[DFT (r2SCAN)] B diffusion along the coincidence interface of Mo(001) with TiN(001), surface cell ratio 8:9, misorientation 45°, ε1 = -0.7% and ε2 = -0.7% in TiN (remark: this method missed its lab check; an idealized interface): substitutional B energy relative to the most stable B site there = 0.00 eV, E(B_i) − E(most stable B state there) = 0.15 eV
[hybrid DFT (HSE06)] monoclinic HfO2 in P21/c, F on O's site next to La on Hf's site, charge -1, spin 1/2, on the O site with 3 Hf at a mean 2.08 Å, about C1 symmetry, nucleus: F with 2 Hf at 2.12 to 2.20 Å, 1 La at 2.34 Å and 1 O at 2.42 Å, part of the defect, 2.12 Å from the atom with the most spin (remark: this charge is never the stable one; in a test radical the isotropic part was over 25% off the all-electron value): ¹⁹F isotropic hyperfine interaction A_iso = 13.2 MHz, ¹⁹F axial hyperfine parameter (A∥ − a_iso)/2 = 6.22 MHz
[DFT (PBEsol)] single Mn adatom on the Rh(110) surface: adatom–Rh bond length (shortest) at the most stable site = 2.46 Å, height above the topmost atom of the clean surface at the most stable adsorption site = 1.20 Å, QTAIM (Bader) charge at the minimum-energy site = 0.61 e, absolute Hirshfeld spin moment of the adatom at its most stable site = 3.97 μ_B
[r2SCAN+rVV10] Mo(110) covered by half a monolayer of O in 3-fold hollow sites with (2×1) periodicity, band of the bend of SH bonded to three Mo (the lower in wavenumber of 2 such; one mode per cell) at the reacting site after the step H2S → SH* + H* (H2S dissociates at a bond to H), in-plane cell area of 1.1 nm² (remark: not checked against measurements; the product may have lower forms): IR intensity per cell from the dynamic dipole normal to the surface = 0.0 km/mol
[r2SCAN+rVV10] one O2 molecule on free-standing monolayer h-BN with a triangular 16-atom hole (ten B and six N) whose 12 rim atoms are replaced by O, the two faces of the relaxed defect are inequivalent, one labelled upper (remark: r2SCAN+rVV10 missed its lab check on the few such cases measured): ΔE_ads for physisorption on the top side, negative when bound = -0.078 eV
[r2SCAN ΔSCF on r2SCAN+rVV10 geometries] clean Y2O3(111) (bixbyite, space group Ia-3), surface O atom (bonded to H and 3 Y; 0.2 Å above the adsorbate-free surface's top heavy atom) beside reacted acetylacetone (enol) (split into C5H7O2 (on Y) and H (on O)), 0.52 nm⁻² coverage (remark: its lab check passed, but had no case like this; other products may be lower): BE(O 1s) relative to E_vac of the surface prior to adsorption (single-line experimental calibration) = 536.52 eV, XPS chemical shift of O 1s from the substrate component = 2.71 eV, initial-state contribution to the O 1s core-level shift relative to the substrate peak = 1.34 eV, final-state contribution to the O 1s core-level shift relative to the substrate peak = 1.37 eV
[CCSD(T)//ωB97X-D3(BJ)] gaseous MoCp(OH)2, name: (cyclopentadienyl)dihydroxomolybdenum (remark: not checked against measurements; a ground state's spin is unsure): vertical ionization energy = 6.45 eV, adiabatic ionization energy = 6.18 eV, EA_v = 0.24 eV, electron affinity (adiabatic) = 0.90 eV
[r2SCAN+rVV10] Br-covered Nb(110) at a coverage of 3.3 Br atoms/nm², starting from the clean surface, surface area of 0.92 nm² per cell: mean Bader charge per added bromine atom bonded to 3 Nb = -0.67 e, mean Br-Nb bond length for added Br bonded to 3 Nb = 2.752 Å
[r2SCAN ΔSCF on r2SCAN+rVV10 geometries] Ir(111), with a quarter layer of O in fcc hollows (2×2), surface Ir atom (bonded to 9 Ir, and to C of the adsorbate; 1.1 Å below the adsorbate-free surface's top heavy atom) beside reacted Co(CO)3(NO) (split into C2CoNO3 (on Ir) and CO (on Ir and O)), coverage 0.98 per nm² (remark: its lab check passed, but had no case like this; other products may be lower): Ir 4f7/2 core-level binding energy relative to E_F (calibrated against one experimental peak) = 60.75 eV, XPS chemical shift of Ir 4f7/2 from the substrate component = -0.06 eV, initial-state contribution to the Ir 4f7/2 core-level shift relative to the substrate peak = -0.27 eV, final-state contribution to the Ir 4f7/2 core-level shift relative to the substrate peak = 0.21 eV
[DFT (r2SCAN)] rutile SnO2 in P42/mnm, N on O's site next to N on O's site, charge -1, Cs but nearly C2h symmetry, local vibrational mode: the highest of 2, mainly a stretch of Sn-N (remark: its lab check passed, but had no case like this): harmonic wavenumber shift Δν for double ¹⁵N-for-¹⁴N substitution of the defect's two nitrogen atoms = -22.0 1/cm, harmonic wavenumber shift Δν for ¹⁸O-for-¹⁶O substitution at a neighboring oxygen atom = -3.9 1/cm
[DFT (r2SCAN)] amorphous In-Ga-Zn oxide (In:Ga:Zn = 1:3:2), O atom (bonded to 1 In, 2 Ga and 1 Zn; 2.69 Å from the defect) at an O vacancy holding one H (charge +1; as H on metal; the missing O was bonded to 1 Ga and 3 Zn; nearest metals Zn at 1.9 Å, Zn at 1.9 Å, Ga at 2.4 Å, Zn at 3.0 Å and Ga at 3.4 Å) (remark: such values missed their lab check; a learned potential made the glass; the sign means little, as η is near 1): C_Q (e²qQ/h) of ¹⁷O = 2.96 MHz, electric-field-gradient (EFG) asymmetry η = 0.95
[r2SCAN+rVV10] Ru(0001), with a quarter layer of O in hcp hollows (2×2), F atom (in F5W; bonded to W, and to Ru of the surface; one of 2 alike) of the adsorbed product of the step WF6 → WF5* + F*, coverage 0.99 per nm² (remark: the product may have lower forms): fluorine–tungsten bond length = 1.98 Å, fluorine–ruthenium bond distance to the surface = 2.20 Å, height above the topmost non-hydrogen atom of the adsorbate-free surface = 1.0 Å
[r2SCAN+rVV10] Ca/Nb co-substituted Pca2₁ ZrO2 (Ca on 6.25% of cation sites, Nb on 12.5% of cation sites), stress-free, Zr26Nb4Ca2O64 SQS supercell, one configuration: Z*(Nb), mean = 6.23 e, Z*(Zr), mean = 5.42 e, Z*(Ca), mean = 2.58 e, Z*(O), mean = -2.67 e
[PBEsol on HSE06 geometries] α-Al2O3 in R-3c, La on Al's site next to interstitial H, charge 0, spin 1/2, about C1 symmetry, nucleus: O with 3 Al at 1.82 to 1.94 Å, 1 H at 1.97 Å and 1 La at 2.15 Å, 1.97 Å from the atom with the most spin (remark: this charge is never the stable one): isotropic ¹⁷O HFCC = -48.5 MHz, ¹⁷O dipolar hyperfine coupling T (A∥ = a_iso + 2T) = -8.61 MHz, ¹⁷O quadrupole coupling constant = 3.63 MHz, atomic spin population (Voronoi partitioning) = 0.052 electrons
[harmonic transition-state theory on optB88-vdW//rev-vdW-DF2] elementary step Al(iPr-MeAMD)Cl2* → AlCl2* + iPr-MeAMD* over NiAl(110) with mixed Al/Ni termination, iPr-amd: N,N'-diisopropylacetamidinate (remark: the same calculation in rev-vdW-DF2 missed its lab check on barriers): log10 of the reactive sticking coefficient at 300 °C = -0.1
[r2SCAN-D4//ωB97X-D3(BJ)] gas-phase dissociative ionization e⁻ + SiCl3(iPr-amd) → SiCl2(iPr-amd) + Cl⁺ + 2 e⁻, iPr-amd: N,N'-diisopropylacetamidinato (remark: not checked against measurements): E_th (thermochemical, 0 K) = 17.38 eV
[r2SCAN ΔSCF] cubic diamond (carbon), Be_C–B_C center, charge -1, atom: C with 3 C at 1.50 to 1.54 Å and 1 Be at 1.60 Å, 1.6 Å from the defect (remark: such values missed their lab check; one k-point can split like atoms by about 0.3 eV): E_B(C 1s) − E_B(C 1s, perfect crystal) = -2.95 eV, C 1s initial-state CLS vs. defect-free bulk = -2.93 eV, ΔE_B(C 1s) due to final-state effects (vs. the pristine host) = -0.02 eV
[DD-PBE0] F on O's site in amorphous In-Zn oxide (In:Zn = 5:1), at an O site originally bonded to Zn at 1.93 Å, In at 2.10 Å, In at 2.14 Å (remark: a learned potential made the glass; not checked against measurements; one site in one model): Fermi level, counted upwards from the conduction band minimum, at which the ion takes two electrons and parts into a neutral O vacancy and a distant ion (charge +1) = 1.23 eV
[PW6B95-D3(BJ)//ωB97X-D3(BJ)] gas-phase adduct of SiBr2(OH)2 with H2O preceding protonolysis to SiBr(OH)3 and HBr, S = 0 (remark: not checked against measurements): ΔH(298 K) relative to separated reactants = -28.9 kJ mol⁻¹
[G0W0@ωB97X-D3(BJ)//ωB97X-D3(BJ)] gaseous As(NH2), name: amidoarsenic (remark: not checked against measurements; a ground state's spin is unsure): binding energy of the occupied level numbered 7 from the HOMO, degenerate sets counted once = 17.0 eV, binding energy of the occupied level numbered 8 from the HOMO, degenerate sets counted once = 17.9 eV, binding energy of the occupied level numbered 9 from the HOMO, degenerate sets counted once = 19.1 eV, binding energy of the occupied level numbered 10 from the HOMO, degenerate sets counted once = 27.1 eV
[rev-vdW-DF2] SiHCl3 adsorbed on Si-terminated NbSi2(10-12) precovered with 16.9 Nb per nm², 1.53 nm² cell (remark: this method missed its lab check on clean surfaces; the surface itself rearranges; the layer rearranges into a lower form than its reference; an adsorbed state may be short-lived; it may split as it lands; the layer is metastable): adsorption energy E_ads (negative = bound) = -0.96 eV
[PBEsol on HSE06 geometries] diamond-cubic germanium, v_Ge–C_Ge center, at the measured lattice, charge -1, spin 1/2, about Cs symmetry, nucleus: Ge with 4 Ge at 2.45 to 2.46 Å, 5.81 Å from the atom with the most spin (remark: sensitive to the k-mesh): atomic spin population (Voronoi partitioning) = 0.010 electrons
[DFT (r2SCAN)] Ni2Al3 in P-3m1, free-standing 0.46 nm diameter [2-1-10] nanowire, 5 atoms per repeat, as Al3Ni2: fraction of bulk bonds broken in the ideal cut (bond cutoff 2.91 Å) = 50 %, share of atoms with fewer nearest neighbours than in the bulk (ideal cut) = 100 %
[RPBE//rev-vdW-DF2] SiH3N(CH3)2 on Co/Si-terminated CoSi(100) with 3.4 preadsorbed CH2CHCH2 per nm², in-plane cell area 1.17 nm² (remark: the same calculation in rev-vdW-DF2 missed its lab check on clean surfaces; an adsorbed state may be short-lived; it may split as it lands): adsorption energy E_ads (negative = bound) = 0.96 eV, adsorption energy difference from the bare surface (positive if weaker) = 1.77 eV
[rev-vdW-DF2] bare Ag(111), ordered monolayer of the phosphonic acid C4H11O3P (R-PO(OH)2 → RPO3* + H2, R = butyl), 4.63 molecules per nm², 1 per cell: number of gauche dihedrals in the tail chains = 0 per cell, mean count of surface attachment bonds = 7 per molecule, average O–Ag bond length (molecule–surface) = 2.40 Å
[DFT (r2SCAN)] Ag3Sn in Pmmn, D0a structure, axes b < c < a, in tension along [001], other stresses relaxed (remark: past the first instability in r2SCAN): lateral strain normal to both the tensile axis and [100] at 17.5% elongation = -6.4 %, lateral strain normal to both the tensile axis and [100] at 20% elongation = -7.4 %, lateral strain normal to both the tensile axis and [100] at 22.5% elongation = -8.3 %, lateral strain normal to both the tensile axis and [100] at 25% elongation = -9.3 %, lateral strain normal to both the tensile axis and [100] at 27.5% elongation = -10.4 %
[r2SCAN on r2SCAN+rVV10 geometries] hexagonal 2H-WS2 (P63/mmc) with S sites 1% occupied by Te (3.7×10²⁰ dopants/cm³), layered bulk, neutral dopants in a periodic supercell, undoped r2SCAN+rVV10 lattice parameters, without SOC (remark: the same calculation in HSE06 missed its lab check): theoretical shift in bandgap energy from the undoped to the doped crystal (host-like band edges) = -0.018 eV
[rev-vdW-DF2] AlH(CH3)2* dissociation to AlH(CH3)* and CH3* on the Al-terminated Al3Ti(110) surface at a precoverage of 10.0 Cl nm⁻², in-plane cell area 1.4 nm² (remark: this method missed its lab check on clean surfaces' barriers; the layer has a lower arrangement that the search missed; the surface itself rearranges; may include a further rebuilding of the surface; any barrier to entering the layer is left out; only an estimate, as no saddle converged): E_TS relative to the gas-phase reactant = -0.29 eV
[DFT (r2SCAN)] P21/c-phase ZrO2 with 3.12% of the cation sites taken by Al and 1.56% of the anion sites taken by H, stress-free, Zr31AlO63H SQS supercell, one configuration (remark: not checked against measurements): theoretical E_gap (counting any defect levels) = 4.15 eV
[HSE06 on r2SCAN geometries] amorphous In-Ga-Zn oxide (In:Ga:Zn = 5:1:6), Zn atom (bonded to 4 O; 3.10 Å from the defect) at an O vacancy holding one H (charge -1; as H on metal; the missing O was bonded to 2 In and 2 Zn; nearest metals Zn at 2.0 Å, In at 2.0 Å, Zn at 2.2 Å, In at 2.4 Å and Zn at 3.1 Å) (remark: such values missed their lab check; a learned potential made the glass; it may ionize in a larger cell; metals trap two of the electrons, and in HSE06 such forms are almost never as stable as charge +1): C_Q (e²qQ/h) of ⁶⁷Zn = 11.2 MHz
[r2SCAN on r2SCAN+rVV10 geometries] γ-InSe (R3m) with P on 2% of the Se sites (3.4×10²⁰ cm⁻³), bulk layered crystal, periodic array of neutral dopants, site beside 3 In (in its layer's lower half, along z), at the undoped r2SCAN+rVV10 lattice, site symmetry 3m, no spin-orbit coupling (remark: not checked against measurements; another form is close in energy, and other methods may prefer it): E_V − E_F (undoped host with the same number of holes in jellium) = 0.239 eV
[HSE06 (partly with r2SCAN force constants) + T-matrix and Boltzmann transport] ZnInGaO4 (IGZO) in R3m, rhombohedral, Er_Ga, ordered approximant, 1×10²⁶ neutral defects/m³ (remark: the same calculation in r2SCAN missed its lab check; the real, disordered material conducts heat much less well): mean phonon-defect scattering rate τ⁻¹ at 2 THz from the force-constant perturbation V_K alone = 2.0 ns⁻¹, mean phonon-defect scattering rate τ⁻¹ at 4 THz from the force-constant perturbation V_K alone = 25 ns⁻¹